First-principles data

- monoclinic HfO2 (P2_1/c), Au(Hf), net spin 1 μB at charge 0 and 0 μB at charge -1: r2SCAN (remark: one charge is never the lowest (negative U); from an extrapolated curve; such values missed their lab check) relaxation energy (charge 0, from the geometry of charge -1) 0.93 eV, Huang Rhys factor (charge 0, from the geometry of charge -1) 29